First-principles data

Ca<sub>4</sub>RuO<sub>6</sub> (No. 167) by PBEsol+DMFT at 600 K, paramagnetic → largest DMFT instantaneous on-site magnetic moment (z component) 2.04 μB, max. long-lived local moment m<sub>z</sub> (DMFT, PM phase) 1.67 μB, DMFT band gap in the paramagnetic phase 0.5 eV
Rb<sub>3</sub>NiO<sub>2</sub> (No. 92) by PBEsol+DMFT at 600 K, paramagnetic → largest DMFT instantaneous on-site magnetic moment (z component) 1.19 μB, max. long-lived local moment m<sub>z</sub> (DMFT, PM phase) 1.00 μB, DMFT band gap in the paramagnetic phase 2.5 eV
orthorhombic La<sub>2</sub>CoO<sub>4</sub> by PBEsol+DMFT at 600 K, paramagnetic → largest DMFT instantaneous on-site magnetic moment (z component) 2.86 μB, max. long-lived local moment m<sub>z</sub> (DMFT, PM phase) 2.80 μB, DMFT band gap in the paramagnetic phase 1.7 eV
V<sub>2</sub>SiO<sub>4</sub> (No. 62) by PBEsol+DMFT at 600 K, paramagnetic → largest DMFT instantaneous on-site magnetic moment (z component) 3.02 μB, max. long-lived local moment m<sub>z</sub> (DMFT, PM phase) 2.95 μB, DMFT band gap in the paramagnetic phase 2.9 eV